CdZn5Se6 (C222); r²SCAN; length of lattice vector a 5.744 Å; cell parameter along the b axis 17.21 Å; unit-cell parameter c 5.745 Å
Al2Cu3Ni3 (R3m, rhombohedral), platinum dopant on a copper site (next to 4 Al, 1 Cu and 3 Ni), 1-in-12 replacement; r²SCAN; length of lattice vector a 4.035 Å; unit-cell parameter c 19.81 Å; average bond length at the dopant site (8 nearest neighbors) 2.526 Å; change in average atomic volume 1.260 %
Ga2IrO6, (010)-oriented film, film thickness ~10 Å, plane indexed on the ordered lattice; GGA-PBEsol; length of lattice vector a 4.508 Å; cell parameter along the b axis 8.332 Å; average nearest-neighbor distance ⟨d_NN⟩ 1.884 Å; thickness between the outermost atoms 9.514 Å
211 MAX phase AlV2C, lithium dopant on an aluminum site, 1-in-8 replacement; GGA-PBEsol; length of lattice vector a 2.878 Å; unit-cell parameter c 13.08 Å; average bond length at the dopant site (12 nearest neighbors) 2.812 Å; change in average atomic volume 0.316 %
Z phase (CrTaN); GGA-PBEsol; length of lattice vector a 2.993 Å; unit-cell parameter c 7.287 Å; crystal density 12.56 g/cc; average nearest-neighbor distance ⟨d_NN⟩ 2.070 Å; minimum atomic pair distance r_min 2.036 Å
RuTl2Cl2Br4 (C2/m, monoclinic); r²SCAN; length of lattice vector a 11.98 Å; cell parameter along the b axis 7.413 Å; unit-cell parameter c 7.553 Å; crystal density 5.694 g/cc; average nearest-neighbor distance ⟨d_NN⟩ 2.626 Å; angle β between the conventional lattice vectors a and c 128.5 °
Pt4TaY2Ge3 (C222, orthorhombic), indium dopant on a germanium site (5-fold site), 1-in-9 replacement; GGA-PBEsol; length of lattice vector a 5.847 Å; cell parameter along the b axis 5.823 Å; unit-cell parameter c 10.95 Å; average bond length at the dopant site (5 nearest neighbors) 2.653 Å; change in average atomic volume 1.428 %
Ba4B2N4O (Cmce, orthorhombic), germanium dopant on a boron site, 1-in-8 replacement; HSE; length of lattice vector a 16.21 Å; cell parameter along the b axis 7.301 Å; unit-cell parameter c 7.313 Å; average bond length at the dopant site (2 nearest neighbors) 1.753 Å; change in average atomic volume 2.916 %
rock salt ErS, lanthanum dopant on an erbium site, 1-in-16 replacement; GGA-PBEsol (remark: not the ground state); length of lattice vector a 5.497 Å; average bond length at the dopant site (6 nearest neighbors) 2.831 Å; change in average atomic volume 1.789 %
CsAuZnTe2 (C2/m), Hg substituting for Zn, 1 in 6; r²SCAN; length of lattice vector a 6.811 Å; cell parameter along the b axis 14.58 Å; unit-cell parameter c 7.185 Å; average bond length at the dopant site (4 nearest neighbors) 2.863 Å; change in average atomic volume 1.538 %
Ga7As5Sb2 (Imm2), P substituting for Sb, 1 in 4; r²SCAN; length of lattice vector a 4.071 Å; cell parameter along the b axis 28.48 Å; unit-cell parameter c 5.739 Å; average bond length at the dopant site (4 nearest neighbors) 2.389 Å; change in average atomic volume -2.558 %
In2Pt3 (P63/mmc, hexagonal), germanium dopant on an indium site (site 1 of 3), 1-in-16 replacement; r²SCAN; length of lattice vector a 5.610 Å; unit-cell parameter c 13.76 Å; average bond length at the dopant site (6 nearest neighbors) 2.607 Å; change in average atomic volume -0.593 %